DFT results

TiGeSi in #63 (substrate: diamond(001)) was studied in DFT (r2SCAN), where its misfit strain for the best simple match to diamond(001) equals 1.3 % and its minimal coincident interface area with diamond(001) within 2% mismatch equals 13 Å².